threefold-coordinated Ga with a dangling bond, bonded to two Sb and one O, near the interface of Al2O3 on the Ga-terminated GaSb(001) surface, 0.0 Å into the GaSb from interface 1, the upper cation-terminated (001) face of GaSb against Al2O3 / HISS (remark: one site in one model; the same calculation in HSE06 failed its lab check on Si and SiC) / effective U for charge state 0: -0.19 eV
Ga-site vacancy close to the interface of SiO2 on the polar Al0.25Ga0.75N faces, 5.8 Å into the Al0.25Ga0.75N from interface 1, the metal face, (0001), of Al0.25Ga0.75N against SiO2, at a site bonded to 4 N / TASK (remark: one site in one model; the defect moves or rebonds away from this site; not converged with the cell's size; a broken-symmetry spin state; the same calculation in HSE06 missed its lab check) / effective U for charge state +1: -0.12 eV
O vacancy near the interface of a nitrogen-treated SiO2 layer on Si(110), 3.4 Å into the amorphous SiO2 from interface 1, at a site bonded to 2 Si / HSE06 (remark: one site in one model; this method missed its lab check) / effective U for charge state +1: -1.50 eV
an O vacancy near the interface of amorphous Al2O3 on bixbyite In2O3(001), 2.5 Å into the bixbyite In2O3 from interface 2, at a site bonded to 4 In / HSE06 (remark: one site in one model; this method missed its lab check) / effective U for charge state +1: 0.06 eV
interstitial carbon near the 4H-SiC(1-100)/SiO2 interface, 1.1 Å into the amorphous SiO2 from interface 1, bonded to 1 C + 1 O at charge +2, bonded to 1 O at charge -2 / TASK (remark: one site in one model; includes a wider rearrangement of the stack; its rebonding leaves an atom further out short of a bond; the same calculation in HSE06 missed its lab check) / effective U for charge state +1: 1.86 eV / effective U for charge state 0: 1.48 eV / effective U for charge state -1: 0.42 eV
near-interface Si_Al in an a-Al2O3/a-SiO2 stack, 4.9 Å into the amorphous Al2O3 from interface 2, at a site bonded to 5 O / HISS (remark: one site in one model; includes a wider rearrangement of the stack; involves a charge at which the stack's own anions bond to each other; the same calculation in HSE06 missed its lab check) / effective U for charge state +2: -0.62 eV
silicon vacancy (V_Si) in the vicinity of the Si(111)-Si3N4 interface, 3.7 Å into the Si from interface 1, at a site bonded to 4 Si / HSE06 (remark: one site in one model; the defect moves or rebonds away from this site; this method missed its lab check) / effective U for charge state +1: -0.91 eV / effective U for charge state 0: 1.66 eV / effective U for charge state -1: 0.52 eV
In interstitial near the amorphous HfO2/amorphous InGaZn4O7 interface, 0.4 Å into the amorphous HfO2 from interface 1, bonded to 4 O at charge +3, bonded to 3 O at charge +1 / r²SCAN (remark: one site in one model; includes a wider rearrangement of the stack; the defect moves or rebonds away from this site; not converged with the cell's size; its depth differs with its charge; the same calculation in HSE06 missed its lab check) / effective U for charge state +2: -1.25 eV
V_O defect in the interface region of SiO2 on Ge(001), 5.3 Å into the amorphous SiO2 from interface 2, at a site bonded to 2 Si / HISS (remark: one site in one model; the same calculation in HSE06 missed its lab check) / effective U for charge state +1: -2.33 eV
vacant As site close to the coherent, pseudomorphic In0.5Ga0.5P/GaAs(001) interface, 4.9 Å into the GaAs from interface 1, at a site bonded to 4 Ga / r²SCAN (remark: one site in one model; the defect moves or rebonds away from this site; not converged with the cell's size; the same calculation in HSE06 missed its lab check) / effective U for charge state -1: 0.30 eV / effective U for charge state -2: -0.24 eV
an N vacancy near the interface of amorphous Al2O3 on amorphous Si3N4, 3.1 Å into the amorphous Si3N4 from interface 2, at a site bonded to 3 Si / HSE06 (remark: one site in one model; the carrier is trapped on other atoms nearby; not converged with the cell's size; this method missed its lab check) / effective U for charge state +2: -0.48 eV / effective U for charge state +1: 3.26 eV
O vacancy near the a-SiO2/monolayer-MoS2 interface, 4.1 Å into the amorphous SiO2 from interface 1, at a site bonded to 2 Si / HISS (remark: one site in one model; includes a wider rearrangement of the stack; the same calculation in HSE06 missed its lab check) / effective U for charge state +1: -2.76 eV